Within hybrid DFT (HSE06), MgSc$_2$Si$_2$O$_8$ in P2$_1$/c is found to have a computed least direct gap of 6.63 eV.

The (001) surface of Cs3Li2CuTe3 in Cmme was studied in HSE06, as a correction to r2SCAN+rVV10, where its ionisation energy by HSE06 equals 2.13 eV and its electron affinity by HSE06 at the most stable face equals -0.08 eV.

Within hybrid DFT (HSE06), AgCuSiSe$_3$ in Cc is found to have a computed least direct gap of 1.38 eV, a computed band gap with spin-orbit coupling of 1.35 eV, a density of 5.28 g/cm³ and an energy above competing phases of 20 meV/atom.

Within r2SCAN+rVV10, the (100) surface of Tl2InSe3 in Ibam is found to have a surface energy of 0.33 J/m².

AgHgCdInSe$_4$ in I-4 was studied in DFT (r2SCAN), where its electronic permittivity by r2SCAN equals 9.27.

Within a search for surface states (r2SCAN), Ca$_3$CdO$_4$ in Cmmm (remark: may differ on a face or cut of like energy) is found to have a computed part of the gap that surface states fill of 0.63 eV, a computed reach of filled surface states into the gap of 0.26 eV and a computed reach of empty surface states into the gap of 0.37 eV.

BaSn2O5 in C2/c was studied in hybrid DFT (HSE06), where its energy of formation equals -2.00 eV per atom.

BiCdO$_2$Cl in P2$_1$/m was studied in r2SCAN+D4, where its bulk modulus equals 55 GPa.